{"compound": "(101) face of α-cristobalite (SiO2) bearing 4.9 single silanols (≡Si–OH) per square nanometre", "system": "reaction Zr-O-H* + SiH3(NiPr2) → Zr-O-SiH3* + HNiPr2 (next cycle's ligand exchange; following O-H* + ZrCl4 → O-ZrCl3* + HCl and then O-ZrCl3* + H2O → O-ZrCl2(OH)* + HCl and then O-ZrCl2(OH)* + H2O → O-ZrCl(OH)2* + HCl and then O-ZrCl(OH)2* + H2O → O-Zr(OH)3* + HCl; the grafted Zr is bonded to one O and one OH of the surface), simulation cell of area 1.63 nm²", "method": "HSE06-D3(BJ)//r2SCAN+rVV10 with a ωB97M-V cluster correction", "remark": "not checked against measurements", "E(pre-reaction complex) − E(surface) − E(gas-phase reactant) [eV]": -0.95, "overall reaction energy ΔE (isolated reactants → isolated products) [eV]": -0.82}
{"compound": "clean adatom-covered Si(111)-(2×2) surface", "system": "reaction P(SiH3)3(g) → P(SiH3)2* + SiH3* (dissociative adsorption; P(SiH3)2 goes to the Si adatom and SiH3 to the Si rest atom) at an adatom and the nearest rest atom (bare Si and bare Si), surface supercell of 1.54 nm²", "method": "HSE06-D3(BJ)//r2SCAN+rVV10", "remark": "not checked against measurements; its electronic state is in doubt; the surface has already gained unpaired spins", "adsorption energy before reaction, E(adsorbed) − E(separated) [eV]": -1.48}
{"compound": "otherwise H-covered Ge(001)-2×1", "system": "reaction GeCl4(g) → GeCl3* + Cl* (dissociative adsorption) at the two atoms of one dimer (bare Ge and bare Ge), 2.56 nm² cell", "method": "rev-vdW-DF2//r2SCAN+rVV10", "remark": "not checked against measurements", "adsorption energy before reaction, E(adsorbed) − E(separated) [eV]": -0.43, "energy of reaction, from isolated reactants to product [eV]": -2.22}